HfCrS2Te2 (P2/m), sheet, 1 layer; LDA; magnetic moment 0.41 μ_B/atom
CrNi₃ (P4/mmm, no. 123), substitutional platinum on the nickel site (next to 12 Ni), 1 in 27; PBEsol; substitution energy -0.21 eV
K₂PdF₃Cl (Amm2, no. 38), neutral chlorine vacancy, 28-atom cell, from the pure elements; PBEsol; E_f 2.45 eV
In₄Ga₂As₃Sb₃ (P1, no. 1), neutral indium antisite on the arsenic site (site 3 of 3), 36-atom cell, from the pure elements; r2SCAN (remark: doubtful); E_f 2.06 eV
KHS (R3m, no. 160), (11-20) face, 9.8 Å film; HISS; ionization energy 5.93 eV
AgCN4H4 (P-1), neutral N-on-Ag antisite, 40-atom cell, from the pure elements; r²SCAN+D4; E_f 3.76 eV
NbAu₄ (I4/mmm, no. 139), (001) face, 10.2 Å film; rev-vdW-DF2; vacuum work function 5.38 eV
Cu₂AlBS₄ (I-4, no. 82), (100) face, 7.6 Å film; r2SCAN; specific surface energy 1.22 J m⁻²
CaPdZn₂Ge (C2, no. 5), substitutional aluminum on the zinc site (5-fold site), 1 in 10; SOGGA (remark: doubtful: it includes the strain energy of another functional's geometry); substitution energy -0.37 eV
PbZnTe2 (P3m1); PET-OMAD-S+D3(BJ) (machine-learned potential); formation energy from the elements -0.10 eV per atom
Heusler ScPd₂Sn, substitutional tantalum on the scandium site, 1 in 8; AM05; near-Fermi-level density of states (DOS, window half-width ≈ 0.4 eV) 0.467 states/eV per atom
NaAcPb2S4 (I4/mmm), (100) surface, 14.8 Å film; HSE06; specific surface energy 0.32 J m⁻²